crystal, space group, method, magnetic moment per atom [μ_B/atom]
tetragonal FeGeAs2, "I-42d, no. 122", GGA-PBE, 0.00
tetragonal LiNiO2, "I4_1/amd, no. 141", r2SCAN+U, 0.25